Calculated properties

r2SCAN predicts that orthorhombic CoPSe (#61) has an optical permittivity ε_opt of 18.7, an ε0 − ε∞ of 3.68, a refr. index of 4.32, a birefringence Δn of 0.019, a reflectance in the transparent region below the gap of 0.390 and a clamped-ion polarisability of 9.01 Å³ per formula unit.
HSE06 gives SrFe2(PO4)2 (P21/c) an optical permittivity ε_opt of 2.93, a refr. index of 1.71, a birefringence Δn of 0.029, a reflectance in the transparent region below the gap of 0.069 and a clamped-ion polarisability of 15.0 Å³ per formula unit.
r2SCAN predicts that monoclinic AlVO4 (#13) has an optical permittivity ε_opt of 6.27, an ε0 − ε∞ of 25.5, a refr. index of 2.50, a birefringence Δn of 0.329, a reflectance in the transparent region below the gap of 0.184 and a clamped-ion polarisability of 8.31 Å³ per formula unit.
r2SCAN and r2SCAN+rVV10 predicts that trigonal W3MoSe6S2 (#156) has an optical permittivity ε_opt of 11.8, an ε0 − ε∞ of 0.15, a refr. index of 3.44, a birefringence Δn of 1.331, a reflectance in the transparent region below the gap of 0.301 and a clamped-ion polarisability of 44.8 Å³ per formula unit.
HSE06 gives BaTiTeO6 (P-31c) an optical permittivity ε_opt of 3.50, a refr. index of 1.87, a birefringence Δn of 0.222, a reflectance in the transparent region below the gap of 0.092 and a clamped-ion polarisability of 14.8 Å³ per formula unit.
r2SCAN gives CaTiWO6 (P-31c) (remark: has imaginary modes) an optical permittivity ε_opt of 4.52, a refr. index of 2.13, a birefringence Δn of 0.441, a reflectance in the transparent region below the gap of 0.130, a clamped-ion polarisability of 14.6 Å³ per formula unit and a highest LO frequency of the IR-active modes of 765 cm-1.
PBEsol+U predicts that monoclinic AgTeO4 (#14) has an optical permittivity ε_opt of 11.1, an ε0 − ε∞ of 8.99, a refr. index of 3.33, a birefringence Δn of 0.858, a reflectance in the transparent region below the gap of 0.290 and a clamped-ion polarisability of 13.2 Å³ per formula unit.
r2SCAN and r2SCAN+rVV10 predicts that Sr2ZrTe4 (Pbam) (remark: has imaginary modes) has an optical permittivity ε_opt of 8.71, a refr. index of 2.95, a birefringence Δn of 0.489, a reflectance in the transparent region below the gap of 0.244, a clamped-ion polarisability of 41.9 Å³ per formula unit and a highest LO frequency of the IR-active modes of 211 cm-1.
r2SCAN and r2SCAN+rVV10 predicts that LuOBr (P4/nmm) has an optical permittivity ε_opt of 4.02, an ε0 − ε∞ of 9.63, a refr. index of 2.01, a birefringence Δn of 0.160, a reflectance in the transparent region below the gap of 0.112 and a clamped-ion polarisability of 6.97 Å³ per formula unit.
r2SCAN predicts that NdGeBO5 (P21/c) has an optical permittivity ε_opt of 3.37, an ε0 − ε∞ of 6.47, a refr. index of 1.84, a birefringence Δn of 0.022, a reflectance in the transparent region below the gap of 0.087 and a clamped-ion polarisability of 10.0 Å³ per formula unit.
HSE06 predicts that orthorhombic CsCu2Br3 (#63) has an optical permittivity ε_opt of 3.49, a refr. index of 1.87, a birefringence Δn of 0.066, a reflectance in the transparent region below the gap of 0.091 and a clamped-ion polarisability of 18.1 Å³ per formula unit.
r2SCAN gives Ba3YIrO6 (R-3c) an optical permittivity ε_opt of 4.81, an ε0 − ε∞ of 10.2, a refr. index of 2.19, a birefringence Δn of 0.162, a reflectance in the transparent region below the gap of 0.140 and a clamped-ion polarisability of 23.7 Å³ per formula unit.
HSE06 predicts that orthorhombic CaScO(BO3) (#62) has an optical permittivity ε_opt of 3.17, a refr. index of 1.78, a birefringence Δn of 0.026, a reflectance in the transparent region below the gap of 0.079 and a clamped-ion polarisability of 8.08 Å³ per formula unit.
r2SCAN predicts that Ca2GaSbO6 (P21/c) has an optical permittivity ε_opt of 3.92, an ε0 − ε∞ of 12.0, a refr. index of 1.98, a birefringence Δn of 0.010, a reflectance in the transparent region below the gap of 0.108 and a clamped-ion polarisability of 13.5 Å³ per formula unit.
r2SCAN+U and HSE06 predicts that NbVF6 (Fm-3m) (remark: has imaginary modes) has an optical permittivity ε_opt of 2.69, an ε0 − ε∞ of 1.97, a refr. index of 1.64, a birefringence Δn of 0.000, a reflectance in the transparent region below the gap of 0.059 and a clamped-ion polarisability of 11.3 Å³ per formula unit.
HSE06 gives CuCrF6 (R-3) an optical permittivity ε_opt of 4.88, a refr. index of 2.21, a birefringence Δn of 0.140, a reflectance in the transparent region below the gap of 0.142 and a clamped-ion polarisability of 11.9 Å³ per formula unit.
HSE06 gives triclinic AgCN4H4 (#2) an optical permittivity ε_opt of 3.37, a refr. index of 1.84, a birefringence Δn of 0.436, a reflectance in the transparent region below the gap of 0.087 and a clamped-ion polarisability of 9.84 Å³ per formula unit.
r2SCAN+U and HSE06 predicts that rhombohedral LaCr3(BO3)4 (#155) has an optical permittivity ε_opt of 3.74, an ε0 − ε∞ of 9.67, a refr. index of 1.93, a birefringence Δn of 0.094, a reflectance in the transparent region below the gap of 0.101 and a clamped-ion polarisability of 22.8 Å³ per formula unit.
r2SCAN+U and HSE06 predicts that Ce2O3 (Ia-3) has an optical permittivity ε_opt of 3.88, an ε0 − ε∞ of 12.9, a refr. index of 1.97, a birefringence Δn of 0.000, a reflectance in the transparent region below the gap of 0.107 and a clamped-ion polarisability of 10.3 Å³ per formula unit. In experiments on Ce2O3 (P-3m1), the refractive index is 2.19.
r2SCAN+U and HSE06 predicts that triclinic Mn3TeO8 (#1) has an optical permittivity ε_opt of 5.85, an ε0 − ε∞ of 8.13, a refr. index of 2.42, a birefringence Δn of 0.356, a reflectance in the transparent region below the gap of 0.172 and a clamped-ion polarisability of 18.3 Å³ per formula unit.
HSE06 gives cubic CaCu3Cr2Sb2O12 (#201) an optical permittivity ε_opt of 4.60, a refr. index of 2.14, a birefringence Δn of 0.000, a reflectance in the transparent region below the gap of 0.133 and a clamped-ion polarisability of 27.0 Å³ per formula unit.
HSE06 predicts that monoclinic Si2TeSe3 (#8) has an optical permittivity ε_opt of 5.11, a refr. index of 2.26, a birefringence Δn of 0.507, a reflectance in the transparent region below the gap of 0.150 and a clamped-ion polarisability of 24.9 Å³ per formula unit.
r2SCAN predicts that monoclinic KHo(CO3)2 (#15) has an optical permittivity ε_opt of 2.69, an ε0 − ε∞ of 4.86, a refr. index of 1.64, a birefringence Δn of 0.124, a reflectance in the transparent region below the gap of 0.059 and a clamped-ion polarisability of 11.0 Å³ per formula unit.
HSE06 predicts that orthorhombic Sr2MoO4 (#61) has an optical permittivity ε_opt of 4.72, a refr. index of 2.17, a birefringence Δn of 0.169, a reflectance in the transparent region below the gap of 0.137 and a clamped-ion polarisability of 13.4 Å³ per formula unit.